Calculated properties

Sc2GaAlS5O [Cm] | MACE-MPA-0 (machine-learned potential) | formation energy per atom -1.55 eV atom⁻¹
MnFe2CoB2 [Cmm2] | DFT-PBEsol | length of lattice vector a 4.104 angstrom | b-axis lattice constant 7.120 angstrom | c 6.992 angstrom | mass density 8.036 g cm⁻³ | mean distance to the closest neighbouring atom 2.104 angstrom